First-principles data

tetragonal (P42/nmc) HfO2 with Mg on 6.25% of the cation sites and compensating vacancies on 3.12% of the O sites, clamped to the polar phase's (111) plane at 0% biaxial strain, in its own lowest orientation, one quasi-random Hf30Mg2O62 cell
functional: HSE06 on r2SCAN+rVV10 geometries
remark: not checked against measurements; the tetragonal cell is distorted, and is tetragonal only on average
calculated band gap Eg (counting any defect levels): 6.02 eV

pseudomorphic Cu on clean Ta-terminated θ-TaN(0001), 2-layer film
functional: r2SCAN+rVV10
remark: the slab's magnetism may be an artefact
work function, φ: 4.23 eV
closest film–substrate contact to Ta, first film layer: 2.69 angstrom
net Bader charge per atom of the first layer: -0.31 e
top-layer spin magnetic moment per atom (Hirshfeld, absolute value): 0.00 Bohr magnetons
d-band centre of the outermost atomic layer, referenced to the Fermi energy: -2.19 eV

V_O near the a-Al2O3/a-InGa3Zn2O8 interface, 5.1 Å into the amorphous Al2O3 from interface 2, total charge +1, reaction: H in the O vacancy → the vacancy + H on a nearby anion
functional: HSE06 + transition-state theory with a kT/h prefactor
remark: one path at one site in one model; not checked against measurements
log₁₀ of the forward reaction rate (s⁻¹) including zero-point energy at 125 °C: -10.0
log₁₀ of the forward reaction rate (s⁻¹) including zero-point energy at 400 °C: -0.4

the reaction Al(CH3)3F* + TaF4* → Al(CH3)2F* + Ta(CH3)F4* on Al-terminated Al3Ta(110)
functional: rev-vdW-DF2
remark: this method puts whole depositions too far uphill
reaction energy with each species adsorbed separately: -0.38 eV

Ba–La pair (neutral atoms, isolated), lowest-lying state found, rV(r)/(Z_1Z_2) in atomic units
functional: scalar-relativistic r2SCAN
remark: not checked against measurements; r2SCAN's free La atom has a configuration that isn't the lowest in CCSD(T)
V(r)/[Z₁Z₂e²/(4πε₀r)] at a separation of 2 Å: 0.000375
V(r)/[Z₁Z₂e²/(4πε₀r)] at a separation of 2.2 Å: 0.000151
V(r)/[Z₁Z₂e²/(4πε₀r)] at a separation of 2.4 Å: 3.34e-05
V(r)/[Z₁Z₂e²/(4πε₀r)] at a separation of 2.6 Å: -2.59e-05
V(r)/[Z₁Z₂e²/(4πε₀r)] at a separation of 2.8 Å: -6.33e-05

zinc-blende gallium arsenide in F-43m, Ti(i) center, lowest-energy structure taken separately for each charge
functional: r2SCAN
ΔV_rel (q = +1, EF = EV): 13.6 Å³
defect relaxation volume in charge state +1 at EF = E_CBM: 31.3 Å³
sensitivity of the defect formation energy to biaxial tensile strain in the (001) plane, charge state +1, electron chemical potential at the VBM: -70 meV/%
formation energy change per unit tensile strain under [110] uniaxial stress, q = +1, EF at the valence band maximum: -35 meV/%

OH-terminated m-HfO2(-111) (terminal OH: 2.3 nm⁻², bridging OH: 2.3 nm⁻²), O atom (in CHO2; bonded to C, and to Hf of the surface; one of 2 alike) of reacted HCOOH (split into CHO2 (on Hf) and H (on O)), at a coverage of 0.76/nm²
functional: r2SCAN on r2SCAN+rVV10 geometries
remark: other products may be lower
Bader effective charge of oxygen in the ground state: -1.24 e
Bader charge of O with the core hole (hole charge included): -0.71 e
adsorbate's uptake of Bader electrons in response to core ionisation (overstates the charge transfer): 0.20

a-In–Ga–Zn–O with cation ratio In:Ga:Zn = 1:1:4, Zn atom (neighbours O at 1.89, 2.01 and 2.46 Å; nearest metal Zn at 2.87 Å; 1.51 Å from the defect) with the most spin in its sphere at an O vacancy holding one H (charge 0; as H on metal; the missing O was bonded to 4 Zn; nearest metals Zn at 1.5 Å, Zn at 2.3 Å, Zn at 2.9 Å, Zn at 3.1 Å and Zn at 3.2 Å)
functional: LAK on r2SCAN geometries
remark: a learned potential made the glass; it may ionize in a larger cell; this form is never the stable one in HSE06
local s spin magnetization inside the PAW sphere: 0.130 electrons
np↑ − np↓ within the atomic PAW sphere: 0.065 electrons
d component of the site-projected spin magnetisation (PAW sphere): -0.005 electrons

gas-phase reaction Zr(N(CH3)2)4 + cyclo[OSiH2OSiH2] → Zr(OSiH2OSiH2N(CH3)2)(N(CH3)2)3, second reactant: a molecular model of a siloxane ring of two Si; surface modeled: silica
functional: r2SCAN-D4//ωB97X-D3(BJ)
remark: not checked against measurements
TS enthalpy at 298 K relative to separated reactants (singlet pathway, step 2 of 2): -119.6 kJ mol⁻¹

(101)-oriented α-cristobalite SiO2 with a single-silanol surface concentration of 4.9 × 10¹⁴ cm⁻², C atom (in C6H20HfN3O3Sn; bonded to 3 H and N; C-N 1.45 Å; one of 4 alike) of the adsorbed product of the step Sn-O-H* + Hf(NMe2)4 → Sn-O-Hf(NMe2)3* + HNMe2 (earlier: SnCl4 binds at O-H and loses Cl as HCl, then H2O replaces the grafted group's Cl with OH, releasing HCl (three times)), at a coverage of 0.61/nm²
functional: HSE06 ΔSCF on r2SCAN+rVV10 geometries
remark: its lab check passed, but had no case like this; the product may have lower forms
C 1s BE (vs. E_vac of the adsorbate-free surface, one-point calibration to experiment): 291.11 eV

[Pb(NH3)3(H2O)2]²⁺ complex in water, roughly square pyramidal, singlet
functional: ωB97M-V/SMD//B3LYP-D4 with no outer waters
lowest Wiberg bond order from Pb to ammonia: 0.35
highest Wiberg bond order from Pb to ammonia: 0.40
Pb–OH₂ bond order (Wiberg): 0.14

wurtzite AlN alloyed with La at 8.33% of the cation sites, uniform switching path through layered-hexagonal, (0001) film, ε_biax = -1%, one quasirandom Al44La4N48 cell
functional: HSE06 on r2SCAN+rVV10 geometries
remark: not checked against measurements
energy barrier for polarization reversal: 498.7 meV per formula unit

amorphous InGaZnO4 of low density (5.24 g/cm³), Ga atom (bonded to 4 O at 1.82 to 1.86 Å), defect-free, quenched sample 4
functional: LAK on r2SCAN geometries
remark: such values missed their lab check; a learned potential made the glass
⁷¹Ga NMR quadrupolar coupling parameter C_Q: 16.8 MHz

reaction Ru(dmbd)(CO)3* → Ru(dmbd)(CO)2* + CO* on Al-terminated RuAl(100), dmbd: 2,3-dimethylbutadiene
functional: rev-vdW-DF2
remark: this method missed its lab check
Ea from the adsorbed reactant: 0.72 eV
transition-state energy relative to the gas-phase reactant: -0.57 eV

[SiCl(CH3)3···Si(NH2)4]‡ transition state on the gas-phase pathway to Si(CH3)3(NH2) + SiCl(NH2)3, singlet path, step 1 of 2; second reactant: a molecular model of an amino group; surface modeled: silicon nitride
functional: ωB97X-D3(BJ)
imaginary frequency ν‡ (absolute value): 84 cm-1
Hirshfeld charge of the first reactant fragment: -0.24 e

SiC (silicon carbide) in P63mc, As on C's site at the single Shockley stacking fault (4,2) on (0001), 6H polytype, Zhdanov stacking sequence running towards the silicon face, in the +1 charge state
functional: r2SCAN
Bader charge on As at the site closest to the fault plane: -2.03 e
nearest-neighbour distance of As at the site closest to the fault plane: 2.195 angstrom
Bader charge on As in the bulk-like region far from the fault: -2.02 e
shortest bond length of As in the bulk-like region away from the fault: 2.191 angstrom

gas-phase dissociation CH2FCH=CH2⁺ → CH2FCHCH + H⁺, parent molecule: 3-fluoropropene
functional: ωB97M-V//ωB97X-D3(BJ)
remark: not checked against measurements
0 K dissociation energy: 8.42 eV

W (tungsten) in Im-3m, stretched along [110], otherwise unconstrained
functional: r2SCAN
true tensile stress at 1% strain: 4.13 GPa
true tensile stress at 2.5% strain: 9.96 GPa
true tensile stress at 5% strain: 19.2 GPa
true tensile stress at 7.5% strain: 27.1 GPa
true tensile stress at 10% strain: 33.3 GPa
true tensile stress at 12.5% strain: 38.2 GPa

TiN(111) surface with 1 ML of NH at the lattice positions of the next N layer, H2 adsorbed, slab cell with a surface area of 0.93 nm²
functional: RPBE//r2SCAN+rVV10
remark: not checked against measurements
adsorption energy for molecular (undissociated) adsorption, negative if favorable: 0.03 eV

one Ru atom on free-standing graphene with a hexavacancy (one ring removed), at its adsorption site
functional: r2SCAN+rVV10
net Bader charge of Ru: 0.81 e
nearest-neighbor Ru–C distance: 1.96 angstrom

polar orthorhombic ZrO2 (space group 29) with cation-site Ba at 6.25% and compensating O vacancies on 3.12% of the O sublattice, no applied stress, one quasirandom Zr30Ba2O62 supercell, single-domain homogeneous reversal, Pbcm-mediated, O crossing from one side of the cation planes to the other
functional: PBEsol
remark: not checked against measurements
energy barrier for polarization reversal: 114.6 meV per formula unit
energy of the polarization-reversed state with respect to the starting state, for a fixed dopant arrangement: 0.1 meV per formula unit
spontaneous polarization Ps (half the switched charge along c): 60.4 μC/cm²

monoclinic ZrO2(-111), hydroxylated (4.5 bridging OH per nm²), reaction HfCp2Me2 → Hf(C5H5)2Me* + Me* (HfCp2Me2 = bis(cyclopentadienyl)dimethylhafnium), slab cell with a surface area of 1.33 nm²
functional: ωB97M-V//r2SCAN+rVV10
remark: not checked against measurements
energy change from isolated reactants to adsorbed products, surface annealed: -1.40 eV

the reaction CCHCHCHCCHCHC* → CHCHCHC* + CCHCHC* on Rh(111) precovered with 3.0 I per nm², 1.01 nm² cell
functional: harmonic transition-state theory on rev-vdW-DF2
remark: this method missed its lab check on clean surfaces' barriers
log10 of the forward rate coefficient in s⁻¹ at 200 °C: 1.9
log10 of the forward rate coefficient in s⁻¹ at 300 °C: 3.9
log10 of the forward rate coefficient in s⁻¹ at 400 °C: 5.4
log10 of the reverse reaction rate per site in s⁻¹ at unit coverages and 300 °C: 1.1

gas-phase reaction HCl → Cl + H
functional: r2SCAN-D4//PBE0-D3(BJ)
remark: not checked against measurements
ΔrH(298 K): 427.4 kJ mol⁻¹

SiBr2Cl2* → SiBrCl2* + Br* on the Si-terminated Mo5Si3(110) surface
functional: harmonic transition-state theory on optB88-vdW//rev-vdW-DF2
remark: the same calculation in rev-vdW-DF2 missed its lab check on barriers; DFT didn't follow the whole path
log10 of the forward rate coefficient in s⁻¹ at 200 °C: 9.1
log10 of the forward rate coefficient in s⁻¹ at 300 °C: 9.8
log10 of the forward rate coefficient in s⁻¹ at 400 °C: 10.2
log10 of the reverse reaction rate per site in s⁻¹ at unit coverages and 300 °C: -5.3
log10 of the reaction probability per gas-surface collision at 300 °C: -2.4

hydroxylated α-Al2O3(0001) with a bridging OH density of 15.3 nm⁻², band of the antisymmetric Mo-F stretch of F bonded to Mo (mixed with the skeletal bend at Al bonded to six O; one mode per cell) at the reacting site after the step O-H* + O-MoF5* → (O)2MoF4* + HF (earlier: MoF6 binds at O-H and loses F as HF), A_cell = 1.4 nm²
functional: r2SCAN+rVV10
remark: such values missed their lab check in r2SCAN+rVV10; the product may have lower forms; less sure, as it couples to atoms that were held
vibrational frequency in the harmonic approximation: 452 cm-1
harmonic frequency of the deuterated isotopologue (D replacing H): 447 cm-1

short-circuited Al(111)/wurtzite Al0.67Sc0.33N(0001)/Al(111) capacitor, 8 cation planes thick, ordered alloy with zigzag chains of the rarer cation, fcc Al strained to fit the film, abrupt single-domain model, with 1 N added for each outermost cation at its top interface
functional: RPBE on r2SCAN+rVV10 geometries
remark: not checked against measurements; an electrode reconstructed; a band edge is near the Fermi level in r2SCAN+rVV10, so carriers may spill into the film
shift in the average of the top and bottom electron barriers on switching the polarization from down to up: -0.83 eV

the transition state of the gas-phase reaction RuCp2 + C6H5OH → Ru(OC6H5)Cp + CpH, singlet path; second reactant: a molecular model of a phenolic hydroxyl; surface modeled: an oxidised carbon mask, or a resist
functional: ωB97X-D3(BJ)
d(Ru–C) of the breaking bond: 2.18 angstrom
Mayer bond order of the scissile ruthenium–carbon bond: 1.32
d(H–O) of the breaking bond: 1.27 angstrom
Mayer bond order of the scissile hydrogen–oxygen bond: 0.35
r(Ru–O) for the bond being formed: 2.11 angstrom
Mayer bond order of the forming Ru-O bond: 0.35

aqueous cleavage of the Si-O bond of SiF-O at a corner of the cage Si4O6, whose other corners bear H (a cluster model of SiO2) by OH⁻, associative pathway, 3 additional explicit waters, etchant concentration 1 mol/L
functional: B3LYP-D4/C-PCM
remark: this method missed its lab check
increase in Gibbs energy at 25 °C across the pair of points setting the barrier in ωB97M-V: 30.6 kJ mol⁻¹

the reaction NH* + O* → OH* + N* on Si-terminated tetragonal WSi2(112)
functional: harmonic transition-state theory on RPBE//rev-vdW-DF2
remark: the surface itself rearranges
common logarithm of the rate constant of the forward reaction in s⁻¹ per site, at 200 °C and unit coverages: 8.4
common logarithm of the rate constant of the forward reaction in s⁻¹ per site, at 300 °C and unit coverages: 9.2
common logarithm of the rate constant of the forward reaction in s⁻¹ per site, at 400 °C and unit coverages: 9.8

HfN (hafnium nitride) in Fm-3m, Ag diffusion by exchange with a vacancy, replacing nitrogen, paired with a vacancy on the N sublattice, rich limits from elemental solids or vacancy formation energy falling to zero, secondary compounds ignored
functional: RPBE on r2SCAN geometries
remark: the same calculation in r2SCAN missed its lab check; diffusion in real samples may be far faster
activation energy of diffusion with equilibrium vacancies, Hf-rich: 2.83 eV
activation energy of diffusion with equilibrium vacancies, N-rich: 3.59 eV

an O vacancy with added SH near the interface of amorphous HfO2 on amorphous In2O3, 0.6 Å into the amorphous In2O3 from interface 1
functional: TASK
remark: one site in one model; the glass itself may hold the carrier; the passivant doesn't stay bonded at the defect; includes a wider rearrangement of the stack; the same calculation in HSE06 missed its lab check
trap energy ET − EV for the +3/+1 transition, with respect to the a-In2O3 valence band: 1.34 eV